First-principles data

Compound  Symmetry  Theory  Calculated E<sub>g</sub> [eV]
BiMgZnInO6  Pna21  DFT-HSE06  2.19